Computed values

Q: What does r2SCAN give for V7Nb6 [R-3m, No. 166]?
A: The mass per unit volume is 7.43 g/cm3, the E_compound − E_competing phases is 27 meV atom⁻¹, the cohesive energy is 5.51 eV/atom and the DOS at EF is 1.17 per eV per atom.

Q: What does r2SCAN give for lacunar spinel Nb4GaS8?
A: The mass per unit volume is 4.59 g/cm3, the E_compound − E_competing phases is 22 meV atom⁻¹, the cohesive energy is 5.21 eV/atom and the DOS at EF is 0.50 per eV per atom.

Q: What does r2SCAN give for Bi2CuZr6 [P-62m, No. 189]?
A: The mass per unit volume is 8.46 g/cm3, the E_compound − E_competing phases is -36 meV atom⁻¹, the cohesive energy is 5.10 eV/atom and the DOS at EF is 0.76 per eV per atom.

Q: What does r2SCAN give for TiMgF6 [R-3, No. 148]?
A: The mass per unit volume is 2.94 g/cm3, the E_compound − E_competing phases is -62 meV atom⁻¹ and the cohesive energy is 5.21 eV/atom.

Q: What does r2SCAN+rVV10 give for BiIn2 [P6_3/mmc, No. 194]?
A: The mass per unit volume is 8.58 g/cm3, the E_compound − E_competing phases is 48 meV atom⁻¹, the cohesive energy is 2.59 eV/atom and the DOS at EF is 0.42 per eV per atom.

Q: What does r2SCAN+rVV10 give for NbTi2Si2 [P4/mbm, No. 127]?
A: The mass per unit volume is 5.33 g/cm3, the E_compound − E_competing phases is 21 meV atom⁻¹, the cohesive energy is 6.06 eV/atom and the DOS at EF is 0.44 per eV per atom.

Q: What does r2SCAN+rVV10 give for PtGe2 [Pnnm]?
A: The mass per unit volume is 10.77 g/cm3, the E_compound − E_competing phases is 10 meV atom⁻¹, the cohesive energy is 5.08 eV/atom and the DOS at EF is 0.33 per eV per atom.

Q: What does r2SCAN give for Rh2Co8Ba3O17 [R-3m, No. 166]?
A: The mass per unit volume is 6.64 g/cm3, the E_compound − E_competing phases is 53 meV atom⁻¹, the cohesive energy is 5.02 eV/atom and the DOS at EF is 0.22 per eV per atom.

Q: What does r2SCAN+rVV10 give for MgAl(HPO4)(PO4)·2H2O [P21]?
A: The mass per unit volume is 2.52 g/cm3, the E_compound − E_competing phases is 14 meV atom⁻¹ and the cohesive energy is 4.94 eV/atom.

Task: estimate the r2SCAN+rVV10 result for MgZn2Te2Se [Cmc21].
Answer: mass per unit volume 4.90 g/cm3, E_compound − E_competing phases 47 meV atom⁻¹ and cohesive energy 2.93 eV/atom

Q: What does r2SCAN give for VK3Se4 [I-42m, No. 121]?
A: The mass per unit volume is 2.53 g/cm3, the E_compound − E_competing phases is 139 meV atom⁻¹ and the cohesive energy is 3.29 eV/atom.

Task: estimate the r2SCAN result for Ga3MgTb [I-4m2, No. 119].
Answer: mass per unit volume 6.62 g/cm3, E_compound − E_competing phases 63 meV atom⁻¹ and DOS at EF 0.47 per eV per atom

Task: estimate the r2SCAN+U result for Sr5Cr3O12F [P63].
Answer: mass per unit volume 4.19 g/cm3 and E_compound − E_competing phases -21 meV atom⁻¹

Task: estimate the r2SCAN+rVV10 result for V2MgO5 [Cmcm, No. 63].
Answer: mass per unit volume 3.43 g/cm3, E_compound − E_competing phases 54 meV atom⁻¹ and cohesive energy 6.00 eV/atom

Task: estimate the r2SCAN result for ScSi2 [I4_1/amd, No. 141].
Answer: mass per unit volume 3.25 g/cm3, E_compound − E_competing phases 193 meV atom⁻¹, cohesive energy 4.84 eV/atom and DOS at EF 0.33 per eV per atom

Q: What does r2SCAN+rVV10 give for CrIn31P32 [Cmm2]?
A: The mass per unit volume is 4.72 g/cm3, the E_compound − E_competing phases is 26 meV atom⁻¹ and the cohesive energy is 3.45 eV/atom.